Computed values

[r2SCAN+rVV10] CuCl2(001) slab, reaction Cu* + 2 Cl* + NH3(g) → Cu vacancy + CuCl2(NH3)(g) at a top Cu atom (originally bonded to 4 Cl), A = 1.67 nm² per surface cell (remark: not checked against measurements; a lower magnetic state may exist): overall energy of reaction per atom etched = 2.22 eV